formula, theory, density [g/cm³], energy above competing phases [meV/atom], cohesive energy [eV/atom], states at Fermi level [per eV per atom]
Fe₄CaAs₁₂ skutterudite, DFT-r2SCAN, 6.72, 3, 3.50, 0.34